Simulation summary

Formula, System, Functional, Remark, Result
amorphous In-Zn-O with In:Zn = 1:1, "O atom (neighbours Zn at 1.92 Å (which has 4 O), In at 2.15 Å (5 O), In at 2.39 Å (6 O), In at 2.41 Å (6 O)), quenched sample no. 4, free of defects, convolved with a 1 eV broadening function, energies calibrated on the observed peak of ZnO", LAK with a full core hole on r²SCAN geometries, not checked against measurements; a learned potential made the glass, O K-edge XAS peak cross-section (1st of 3 peaks) 0.99 Mb; oxygen K-edge photoabsorption cross section at peak 2 of 3 0.70 Mb; O K-edge XANES intensity at the top of peak 3 of 3 (as a cross section) 0.70 Mb
amorphous In-Ga-O with In:Ga = 3:1, "O atom (neighbours Ga at 1.82 Å (which has 4 O), In at 2.08 Å (5 O), In at 2.13 Å (5 O)), quenched sample no. 3, free of defects, convolved with a 1 eV broadening function, energies calibrated on the observed peak of ZnO", LAK with a full core hole on r²SCAN geometries, not checked against measurements; a learned potential made the glass, O K-edge XAS peak cross-section (1st of 2 peaks) 0.91 Mb; oxygen K-edge photoabsorption cross section at peak 2 of 2 0.72 Mb